According to r2SCAN+rVV10, CdInAlCl6 in P312 has a shortest Al–Cl bond length of 2.34 Å, a shortest Cd–Cl bond length of 2.62 Å and a shortest In–Cl bond length of 3.13 Å.
At the r2SCAN level, Na3Sc3ZrSe8 in R-3m shows a shortest Zr–Se bond length of 2.71 Å, a shortest Sc–Se bond length of 2.72 Å and a shortest Na–Se bond length of 2.98 Å.
At the r2SCAN+rVV10 level, TaSbF10 in P-1 shows a shortest Ta–F bond length of 1.81 Å and a shortest Sb–F bond length of 1.85 Å.
According to r2SCAN+rVV10, K2Ag2TeSe4 in C2/m has a shortest Ag–Se bond length of 2.69 Å, a shortest Te–Se bond length of 2.84 Å and a shortest K–Se bond length of 3.26 Å.
According to r2SCAN, Sc2Ga3Sn3 in Pmmm has a shortest Ga–Sn bond length of 3.00 Å, a shortest Ga–Ga bond length of 3.02 Å, a shortest Sc–Ga bond length of 3.02 Å and a shortest Sn–Sn bond length of 3.02 Å.
At the r2SCAN level, ScCuSi2 in Cmcm shows a shortest Si–Si bond length of 2.26 Å, a shortest Cu–Si bond length of 2.32 Å and a shortest Sc–Si bond length of 2.92 Å.
According to r2SCAN+rVV10, Rb4TlBr5 in I4/m has a shortest Tl–Br bond length of 3.34 Å and a shortest Rb–Br bond length of 3.38 Å.
According to r2SCAN, LuRu3B2 in P6/mmm has a shortest Ru–B bond length of 2.17 Å and a shortest Lu–Lu bond length of 3.01 Å.
According to r2SCAN+rVV10, RbCaBr2F in P4/mmm has a shortest Ca–F bond length of 2.16 Å, a shortest Ca–Br bond length of 2.89 Å and a shortest Rb–Br bond length of 3.61 Å.
At the r2SCAN+rVV10 level, Cs2YbMgAs2 in P-4m2 shows a shortest Mg–As bond length of 2.83 Å, a shortest Yb–As bond length of 2.83 Å and a shortest Cs–As bond length of 3.78 Å.
At the r2SCAN level, BaAg9In4 in I4/mcm shows a shortest Ag–In bond length of 2.80 Å, a shortest Ag–Ag bond length of 2.81 Å and a shortest Ba–In bond length of 3.87 Å.
At the r2SCAN level, Ag7Au2In2 in C2/m shows a shortest Ag–Ag bond length of 2.74 Å, a shortest Ag–Au bond length of 2.75 Å and a shortest Ag–In bond length of 2.84 Å.
At the r2SCAN level, Rb2ZnPd2O6 in C2/m shows a shortest Pd–O bond length of 2.03 Å, a shortest Zn–O bond length of 2.11 Å and a shortest Rb–O bond length of 2.80 Å.
According to r2SCAN+rVV10, C12H32O22Yb2 in P-1 has a shortest H–O bond length of 0.97 Å, a shortest H–C bond length of 1.09 Å, a shortest C–O bond length of 1.25 Å and a shortest Yb–O bond length of 2.26 Å.
According to r2SCAN, RhCu8Zn6 in R-3 has a shortest Cu–Cu bond length of 2.46 Å, a shortest Cu–Zn bond length of 2.48 Å and a shortest Rh–Zn bond length of 2.50 Å.
According to r2SCAN, Ti4NSe5 in C2/m has a shortest Ti–N bond length of 2.06 Å and a shortest Ti–Se bond length of 2.49 Å.
According to r2SCAN, SrYBO4 in P21/m has a shortest B–O bond length of 1.48 Å, a shortest Y–O bond length of 2.25 Å and a shortest Sr–O bond length of 2.57 Å.
At the r2SCAN+U level, FeV2O4 in I41/a shows a shortest V–O bond length of 2.00 Å and a shortest Fe–O bond length of 2.01 Å.
At the r2SCAN level, ScTaNi2Sn2 in R3m shows a shortest Ta–Ni bond length of 2.48 Å, a shortest Ni–Sn bond length of 2.53 Å and a shortest Sc–Ni bond length of 2.63 Å.
At the r2SCAN+rVV10 level, BaAgScTe3 in P21/m shows a shortest Ag–Te bond length of 2.81 Å, a shortest Sc–Te bond length of 2.92 Å and a shortest Ba–Te bond length of 3.45 Å.
At the r2SCAN level, Rh2Pt3Cu3 in Immm shows a shortest Pt–Cu bond length of 2.66 Å and a shortest Rh–Rh bond length of 2.66 Å.
At the r2SCAN level, Tm4(Te4O10)(SO4)4 in P-1 shows a shortest S–O bond length of 1.47 Å, a shortest Te–O bond length of 1.81 Å and a shortest Tm–O bond length of 2.09 Å.
At the r2SCAN+rVV10 level, Cs3CaMg2Cl9 in P-3m1 shows a shortest Mg–Cl bond length of 2.49 Å, a shortest Ca–Cl bond length of 2.69 Å and a shortest Cs–Cl bond length of 3.62 Å.
At the r2SCAN level, CaHfTi2O7 in P-1 shows a shortest Ti–O bond length of 1.81 Å, a shortest Hf–O bond length of 2.02 Å and a shortest Ca–O bond length of 2.38 Å.